Computed values

| compound | symmetry | experimental value | theory | formation energy [eV atom⁻¹] |
|---|---|---|---|---|
| orthorhombic HCl | - | - | r2SCAN+rVV10 | -0.63 |
| cubic Cs2 F6 Hg1 Rh1 | #225 | - | DFT-r2SCAN | -2.19 |
| rhombohedral Ba1 F6 Te1 | #166 | - | DFT-r2SCAN | -2.92 |
| tetragonal Cl4 Se1 Tl2 | #123 | - | r2SCAN+rVV10 | -0.85 |
| orthorhombic B2 V1 W1 | #38 | - | DFT-r2SCAN | -0.70 |
| cubic Pr1 Zn1 | #221 | - | DFT-PBE | -0.31 |
| cubic F6 K1 Mn2 | #225 | - | DFT-PBE | -2.54 |
| KAsF6 | R-3 | - | r2SCAN+rVV10 | -2.69 |
| CuI | Cm | CuI (F-43m): formation enthalpy = -67.8 kJ/mol (298 K) | vdW-DF-cx | -0.08 |
| monoclinic H4 N1 Na1 | #9 | - | DFT-r2SCAN | -0.27 |
| V2Cr2AlC3 MAX phase | - | - | DFT-r2SCAN | -0.37 |
| monoclinic Al1 Cu4 F15 K4 | #6 | - | DFT-r2SCAN | -2.62 |
| rhombohedral Br1 O1 V1 | #148 | - | DFT-PBE | -1.43 |
| tetragonal O3 Ta2 V1 | #123 | - | DFT-PBE | -1.96 |
| orthorhombic F4 O2 S2 | #35 | - | r2SCAN+D4 | -1.45 |
| orthorhombic K2 La1 Na1 P2 | #72 | - | DFT-r2SCAN | -0.82 |
| orthorhombic Bi2 S2 Te1 | #71 | - | r2SCAN+D4 | -0.29 |
| triclinic Hf3 Mn2 O13 Ta2 | #1 | - | DFT-PBE | -2.78 |
| tetragonal Be1 Mg5 N2 Sb2 | #123 | - | DFT-r2SCAN | -0.64 |
| monoclinic Br2 Cr1 | #12 | formation enthalpy = -302.1 kJ/mol (monoclinic, 298 K) | DFT-r2SCAN | -1.01 |
| monoclinic Al1 Se3 Zr1 | #14 | - | DFT-r2SCAN | -1.26 |
| Ge5B2O13 | C2 | - | DFT-PBE | -1.75 |
| CaPbTeO6 | P42nm | - | r2SCAN+rVV10 | -1.65 |
| hexagonal YSF | - | - | DFT-PBE | -2.98 |
| Tl2LuF5 | Cmcm | - | DFT-r2SCAN | -3.13 |
| tetragonal Be2 N2 Zn1 | #137 | - | DFT-HSE06 | -0.75 |
| rhombohedral Ba1 C2 Fe1 O6 | #166 | - | DFT-r2SCAN | -1.93 |
| MnFe3CoB5 | P21/m | - | DFT-r2SCAN | -0.28 |
| trigonal H2 Hf1 O6 P2 | #147 | - | r2SCAN+rVV10 | -2.36 |
| monoclinic K2 Li2 O4 Pb1 | #12 | - | DFT-r2SCAN | -1.60 |
| rhombohedral Li3 Ni2 Si2 | #166 | - | DFT-r2SCAN | -0.43 |
| tetragonal B2 Ir2 Sr1 | #139 | - | DFT-PBE | -0.54 |